Computed values

amorphous Zr67Ge5Te28 oxide
functional: r2SCAN+rVV10
remark: a learned potential made the glass
mean Born charge (Ge): 3.71 e
mean Born charge (O): -2.45 e
mean Born charge (Te): 4.20 e
mean Born charge (Zr): 5.24 e

amorphous C72B28 (ρ = 2.901 g/cm³)
functional: r2SCAN+rVV10
remark: a learned potential made the glass
Cahill-Pohl minimum thermal conductivity at 300 K: 1.9 W/(m K)
Cahill-Pohl minimum thermal conductivity at high temperature: 4.9 W/(m K)
longitudinal speed of sound: 14.2 km/s
transverse speed of sound: 8.53 km/s

amorphous As49Te30Se21
functional: r2SCAN+rVV10
remark: a learned potential made the glass
mean Born charge (As): 0.90 e
mean Born charge (Se): -1.44 e
mean Born charge (Te): -0.50 e

amorphous Si0.77Ca0.23O0.67N0.73
functional: r2SCAN+rVV10
remark: a learned potential made the glass; this method failed its lab check; its conductivities tend to be low
Allen-Feldman thermal conductivity at 300 K: 0.981 W/(m K)
thermal diffusivity at 300 K: 0.493 mm²/s